DFT results

1. Σ11 (332)[1-10] symmetric tilt grain boundary in rock-salt HfN: r²SCAN (remark: not checked against measurements; the cut leaves faces that lie above the crystal's plain ones; may depend on the cell's size) interfacial work of separation 3.65 J/m²